We ran r²SCAN on NNb₃Zn₃ in Fd-3m, cubic and found that its intensity reflection coefficient at 450 nm is 45 %, its intensity reflection coefficient at 550 nm is 50 %, its intensity reflection coefficient at 633 nm is 52 % and its intensity reflection coefficient at 650 nm is 53 %.
In the lab, FePO4 (heterosite, Pnma) shows a formation enthalpy of -299.6 kcal/mol. We ran r2SCAN+U on iron phosphate in C222₁, orthorhombic and found that its enthalpy of formation is -2.2 eV per atom.
We ran r²SCAN on AgAuLa₂ in Pm, monoclinic and found that its Ag–Au nearest-neighbor distance is 3.08 Å, its La–Ag nearest-neighbor distance is 3.21 Å and its La–Au nearest-neighbor distance is 3.21 Å.
We ran r²SCAN on Sc₃Si₂ in P4/mbm, tetragonal and found that its net magnetic moment μ is 0.1 μB per atom.